{"compound": "Al3BN4", "space_group": "#8", "method": "DFT-PBEsol", "mean distance from Al to its 4 nearest neighbours [Å]": 1.870, "mean distance from B to its 4 nearest neighbours [Å]": 1.690}
{"compound": "AlB3N4", "space_group": "#8", "method": "DFT-PBEsol", "mean distance from Al to its 4 nearest neighbours [Å]": 1.784, "mean distance from B to its 4 nearest neighbours [Å]": 1.619}